Calculated properties

When the neutral P vacancy (VP) (next to 2 Ga and 2 In) in ordered In₀.₇₅Ga₀.₂₅P₀.₅As₀.₅ [No. 115] (32-atom supercell, elemental reference states) is calculated with r2SCAN-L (remark: doubtful: it includes the strain energy of another functional's geometry), the formation energy E_f is 2.5 eV.